{"compound": "monoclinic Ca₂GeSe₃", "space_group": "Cm", "method": "HSE06", "calculated electronic band gap [eV]": 2.6}
{"compound": "tetragonal BeB₂O₄", "space_group": "I4̄", "method": "DD-r2SCANH", "calculated electronic band gap [eV]": 10.9}